PbZn₃S₂Se₂ (Cmm2, No. 35) was studied in PBEsol, where its reciprocal of the direction-averaged inverse hole effective mass equals 0.719 m_e, its Voigt–Reuss–Hill shear modulus equals 11.12 GPa, its Hill Young's modulus E_H equals 30.94 GPa, its ν_H equals 0.391, its aggregate compressional wave velocity V_P equals 3.333 km/s and its v_t (polycrystal) equals 1.408 km/s.
Cd₂Mn₂SeTe₃ (P3m1, No. 156) was studied in r²SCAN (remark: not the ground state), where its reciprocal of the direction-averaged inverse hole effective mass equals 0.291 m_e and its largest local spin magnetic moment μ_spin equals 4.586 μB.
Within r²SCAN, CsKAsH (P3m1) is found to have a reciprocal of the direction-averaged inverse hole effective mass of 1.672 m_e.
Within GAM, In₂AlGaTe₄ (Cm, No. 8) (remark: doubtful: it relaxed to a cell whose proportions differ from the given one's by over 8%) is found to have a reciprocal of the direction-averaged inverse hole effective mass of 0.781 m_e, a Voigt–Reuss–Hill shear modulus of 4.63 GPa, a Hill Young's modulus E_H of 11.97 GPa, a Γ-point frequency of the computational cell's topmost phonon branch of 295.3 cm-1, an E_mix (ref. InAlTe₂ and InGaTe₂, both Cm) of 1.729 meV/atom and a ν_H of 0.292.
CsRbPb₂I₆ (Pmn2₁, No. 31) was studied in PBEsol+D3, where its reciprocal of the direction-averaged inverse hole effective mass equals 0.772 m_e.
LiAgO₂ (C2/c, No. 15) was studied in r²SCAN, where its reciprocal of the direction-averaged inverse hole effective mass equals 1.709 m_e.
Within TASK, NaGaGe (P6₃/mmc, No. 194) is found to have a reciprocal of the direction-averaged inverse hole effective mass of 0.114 m_e.
Sr₂AgP (R3̄m, No. 166) was studied in rMS-RPBEl (remark: doubtful), where its reciprocal of the direction-averaged inverse hole effective mass equals 0.837 m_e.